Computed values

1. underdense amorphous InGaZnO$_4$ of density 4.75 g/cm³, Ga atom (bonded to 4 O at 1.83 to 1.87 Å) (the lower in coupling of 2 such), defect-free, melt-quenched sample 5: r²SCAN with semicore states (remark: such values missed their lab check; a learned potential made the glass) ⁷¹Ga quadrupolar coupling constant C_Q -11.3 MHz